Within r2SCAN, La2Au4Zn3In (#115) is found to have a shortest Au–Zn bond length of 2.51 Å, a shortest Au–In bond length of 2.72 Å and a shortest La–Au bond length of 3.41 Å.
Na2LaCeSn2 (#187) was studied in r2SCAN, where its magnetic moment equals 0.00 Bohr magnetons per atom.
ZrRhCu4 (#216) was studied in r2SCAN, where its optical absorption per unit volume of a small spherical particle in water between 400 and 700 nm equals 12 μm²/μm³ and its optical absorption per unit volume of a small spherical particle in water between 700 and 1350 nm equals 5.3 μm²/μm³.
Within r2SCAN+rVV10, Ca6CuSb2 (#189) is found to have a DOS at E_F of 0.13 per eV per atom.
C10H14ClMnN5O5 (P-1) was studied in r2SCAN+rVV10, where its Néel temperature equals 15 K, its mean-field critical temperature equals 79 K, its Weiss temperature equals -79 K, its magnon bandwidth equals 7.8 meV, its highest magnon speed equals 3.9 km/s and its minimum spin-wave velocity equals 0.82 km/s.
Within r2SCAN, TiVPd (#129) is found to have a plasma energy ħω_p of 3.10 eV, an rms band velocity at the Fermi level of 2.61 ×10⁵ m/s, a figure of merit ρ_0λ of 14.9 ×10⁻¹⁶ Ω m², a lowest Drude plasma frequency of 2.39 eV, a maximum plasma frequency of 3.40 eV and an electrical resistivity times electron mean free path (ρ·λ) for transport along the best axis of 12.3 ×10⁻¹⁶ Ω m².
Ag2PuCl6 (#14) was studied in r2SCAN+rVV10, where its saturation magnetization equals 0.20 T.
Within r2SCAN, Mg4InSn4 (#87) is found to have a color coordinate L* of 92, a color coordinate a* of 2, a CIELAB b* (+ yellow, − blue) of 0.00 and a CIELAB chroma of 2.